{"formula": "monoclinic RbNaZnS2", "sg": "C2/c, no. 15", "xc": "HSE06", "formation enthalpy [eV atom⁻¹]": -1.14}
{"formula": "orthorhombic TaNb2Mo3", "sg": "Amm2, no. 38", "xc": "WC", "remark": "doubtful: it includes the strain energy of another functional's geometry", "formation enthalpy [eV atom⁻¹]": -0.10}
{"formula": "GdPdSb2", "sg": "P4/nmm", "case": "(100) surface, 8.8 Å film", "xc": "HSE06", "remark": "doubtful: it includes the strain energy of another functional's geometry", "γ_surf [J m-2]": 0.94}
{"formula": "orthorhombic Sc5As4Se", "sg": "Immm, no. 71", "xc": "r2SCAN", "V/N [Å³ per atom]": 20.5}
{"formula": "tetragonal TiPt8", "sg": "I4/mmm, no. 139", "case": "Au on the Pt site (Au_Pt) (next to 11 Pt and 1 Ti), x_Au = 6.25%", "xc": "AM05", "density of states within about 0.4 eV of the Fermi energy [states/eV per atom]": 0.823}
{"formula": "orthorhombic W2PtPd3", "sg": "Pmm2, no. 25", "case": "(110) surface, 6.8 Å thick film", "xc": "r2SCAN", "vacuum work function [eV]": 5.13}
{"formula": "RbLiCrO4", "sg": "P63", "case": "Zn substituting for Li, 1 in 6", "xc": "r2SCAN", "net spin magnetisation per cell [μB]": 1, "largest on-site spin moment [μB]": 0.279}
{"formula": "cubic ordered Hf0.5Ti0.5Al2", "sg": "F-43m, no. 216", "case": "Ga on the Al site (Ga_Al), 1 out of 32", "xc": "LDA", "remark": "doubtful: it includes the strain energy of another functional's geometry", "substitution energy E_sub [eV]": -0.13}
{"formula": "tetragonal BaLaRu2Ge2", "sg": "P4mm, no. 99", "case": "Ag on the Ru site (Ag_Ru), 1 out of 8", "xc": "MACE-MPA-0 (machine-learned potential)", "substitution energy E_sub [eV]": 0.87}
{"formula": "trigonal Ga3As2Sb", "sg": "P31m, no. 157", "case": "(10-10) surface, 12.3 Å thick film", "xc": "rSCAN", "CBM depth below vacuum [eV]": 3.93}
{"formula": "hexagonal SrTa4O11", "sg": "P6_322, no. 182", "case": "Zr on the Ta site (Zr_Ta) (site 2 of 2), 1 out of 8", "xc": "sX-LDA", "theoretical ε(lowest unoccupied) − ε(highest occupied) [eV]": 2.280, "net spin magnetisation per cell [μB]": 1, "largest on-site spin moment [μB]": 0.517}
{"formula": "ZrTiAg", "case": "(101) film, about 10 Å thick", "xc": "HSE12", "theoretical band gap [eV]": 0.00}
{"formula": "Fe5Si3", "sg": "P63/mcm", "case": "Ru substituting for Fe (8-fold site), 1 in 20", "xc": "PBEsol", "substitution energy E_sub [eV]": 0.72}
{"formula": "cubic MgIr2In", "sg": "Fm-3m, no. 225", "case": "neutral missing In atom (V_In), supercell of 32 atoms", "xc": "r²SCAN+SOC", "density of states within about 0.4 eV of the Fermi energy [states/eV per atom]": 0.576}
{"formula": "orthorhombic ordered W0.5Mo0.5S1.5Se0.5", "sg": "Imm2, no. 44", "case": "neutral missing Mo atom (V_Mo) (site 2 of 2), relative to the pure elements, supercell of 24 atoms", "xc": "r²SCAN+D3(BJ)-ATM", "formation enthalpy [eV]": 7.06}
{"formula": "rhombohedral Ta2Ru3Si2", "sg": "R3m, no. 160", "case": "neutral antisite Si on the Ru sublattice (Si_Ru) (site 1 of 3), supercell of 28 atoms", "xc": "TPSS", "largest on-site spin moment [μB]": 0.002}
{"formula": "tetragonal NaGaGeO4", "sg": "I-4, no. 82", "case": "neutral missing Ge atom (V_Ge), relative to the pure elements, supercell of 35 atoms", "xc": "r²SCAN+D3(BJ)", "formation enthalpy [eV]": 11.67}
{"formula": "HfPd2Te6", "sg": "P-3m1", "case": "Br substituting for Te (site 2 of 3), 1 in 24", "xc": "HSE06+D3(BJ)", "density of states within about 0.4 eV of the Fermi energy [states/eV per atom]": 0.342}
{"formula": "tetragonal Co2CuSi2", "sg": "P4/mbm, no. 127", "case": "Fe on the Co site (Fe_Co), 1 out of 12", "xc": "HISS", "density of states within about 0.4 eV of the Fermi energy [states/eV per atom]": 0.201}
{"formula": "Zr2NbCN2", "sg": "I4/mmm", "xc": "r2SCAN", "V/N [Å³ per atom]": 11.9}
{"formula": "trigonal Mg3MnN3", "sg": "P3, no. 143", "case": "neutral antisite Mn on the Mg sublattice (Mn_Mg), supercell of 42 atoms", "xc": "LDA+U", "net spin magnetisation per cell [μB]": 5.001, "largest on-site spin moment [μB]": 4.218}
{"formula": "tetragonal ZnGa5O8", "sg": "I-4m2, no. 119", "case": "neutral H interstitial (H_i), supercell of 28 atoms", "xc": "HSE06", "density of states within about 0.4 eV of the Fermi energy [states/eV per atom]": 0.040}
{"formula": "Mg4Pt2Ga3", "sg": "C2/m", "case": "(110) surface, 8.1 Å film", "xc": "LDA", "vacuum work function [eV]": 3.55}
{"formula": "trigonal CaZn2P2", "sg": "P-3m1, no. 164", "case": "(10-11) surface, 12.3 Å thick film", "xc": "PET-OMAD-S (machine-learned potential)", "γ_surf [J m-2]": 1.06}